K1 O3 Os1 in R3̄m was studied in r²SCAN, where its calculated Eg (direct) equals 0.87 eV.